{"formula": "ordered Mo0.5W0.5Te2", "sg": "No. 2", "case": "neutral Te vacancy defect (site 3 of 4), cell size N_atoms = 24", "xc": "rev-vdW-DF2", "calculated widest DOS gap near the Fermi level E_F [eV]": 0.340, "calculated E_LUMO − E_HOMO [eV]": 0.340}
{"formula": "Al3AuLa", "sg": "No. 107", "case": "(100) slab, 6.5-Å-thick slab", "xc": "DFT-PBEsol", "density of states N(E) averaged over approximately E_F ± 0.2 eV [states/eV per atom]": 0.609}
{"formula": "Chevrel-phase Mo6InSe8", "sg": "R-3", "case": "Br substituting for Se (3-fold site), 1 in 16", "xc": "DFT-PBEsol", "density of states N(E) averaged over approximately E_F ± 0.4 eV [states/eV per atom]": 0.492}
{"formula": "CoNiO6Ti2", "sg": "No. 146", "xc": "PBEsol+U", "remark": "not the ground state; doubtful: it includes the strain energy of another functional's geometry", "excess enthalpy over a mechanical mixture of R-3 CoTiO3 and R-3 NiTiO3 [meV per atom]": -2.333}
{"formula": "CoFe2Mn", "sg": "No. 99", "xc": "MACE-MPA-0 (machine-learned potential)", "atomic volume [Å³ per atom]": 11.7}
{"formula": "ordered Cd0.75Zn0.25Se", "sg": "No. 38", "xc": "HSE06@PBE", "calculated bandgap energy [eV]": 1.43}
{"formula": "ordered BiSbSe0.5Te2.5", "case": "neutral Te vacancy defect (site 3 of 5) in a sheet, cell size N_atoms = 20", "xc": "RPBE", "remark": "doubtful", "net spin magnetisation per cell [μB]": 0.047}
{"formula": "ordered Al0.5In0.25Ga0.25Te", "sg": "No. 23", "xc": "DFT-PBE", "atomic volume [Å³ per atom]": 30.2}
{"formula": "zinc metasilicate", "sg": "No. 2", "xc": "HSE06@PBE", "calculated widest DOS gap near the Fermi level E_F [eV]": 5.110, "calculated E_LUMO − E_HOMO [eV]": 5.110}
{"formula": "Ca2SbCl", "sg": "P3m1", "case": "(11-20) surface, 4.6 Å film", "xc": "HSE06@PBE", "calculated direct band gap [eV]": 2.195}
{"formula": "rutile TiO2", "sg": "P42/mnm", "case": "(100) surface, 4.6 Å film", "measured": "bulk TiO2 (rutile, P42/mnm): band gap = 3.0 eV (bulk)", "xc": "PBE+U", "calculated bandgap energy [eV]": 3.63}
{"formula": "ordered GaTe0.5Se0.5", "sg": "No. 160", "case": "free-standing 2D crystal, layer count 4", "xc": "PBE+D3(BJ)", "average nearest-neighbour interatomic distance [angstrom]": 2.517, "distance between the outermost atomic planes [angstrom]": 29.23, "average interlayer spacing [angstrom]": 8.108}